Simulation summary

PNH3Cl3 (Cm) was studied in r2SCAN+D4, where its crystallographic density D_x equals 1.77 g cm⁻³ and its formation energy with respect to competing phases equals 113 meV atom⁻¹. NaCdF3 (Pna2_1) was studied in DFT (r2SCAN), where its crystallographic density D_x equals 4.67 g cm⁻³, its formation energy with respect to competing phases equals 18 meV atom⁻¹ and its atomization energy per atom equals 3.62 eV per atom. Within r2SCAN+rVV10, HgNiO2 (P6_3/mmc) is found to have a crystallographic density D_x of 9.66 g cm⁻³ and an atomization energy per atom of 3.67 eV per atom. Within DFT (r2SCAN), UPdAs (P6_3/mmc) is found to have a crystallographic density D_x of 10.95 g cm⁻³, a formation energy with respect to competing phases of 15 meV atom⁻¹, an atomization energy per atom of 5.04 eV per atom and a density of states at the Fermi level of 0.22 per eV per atom. Within DFT (r2SCAN), SrCa2Mn2O7 (I4/mmm) is found to have a crystallographic density D_x of 4.78 g cm⁻³, a formation energy with respect to competing phases of 12 meV atom⁻¹ and an atomization energy per atom of 5.42 eV per atom. Measurements on SrGeO3 (triclinic, P-1) find a density of 4.47 g/cm³ (direct density measurement). Within DFT (r2SCAN), SrGeO3 (Pm-3m) is found to have a crystallographic density D_x of 6.29 g cm⁻³, a formation energy with respect to competing phases of 84 meV atom⁻¹ and an atomization energy per atom of 5.28 eV per atom. HfVAl (R-3m) was studied in DFT (r2SCAN), where its crystallographic density D_x equals 8.33 g cm⁻³, its atomization energy per atom equals 5.17 eV per atom and its density of states at the Fermi level equals 0.77 per eV per atom. Cr2RhPt5 (I4/mmm) was studied in DFT (PBE), where its crystallographic density D_x equals 16.64 g cm⁻³, its formation energy with respect to competing phases equals -4 meV atom⁻¹, its atomization energy per atom equals 5.44 eV per atom and its density of states at the Fermi level equals 1.28 per eV per atom.